DFT results

Task: estimate the r2SCAN result for Hf at the Σ9 symmetric tilt boundary with GB plane (221) and tilt axis [1-10] in bcc Mo (substituting for Mo 0.6 Å from the boundary plane, one solute atom per 0.89 nm²) (remark: this method missed its lab check).
Answer: segregation energy relative to a substitutional site in bulk Mo (negative = favorable segregation) -0.05 eV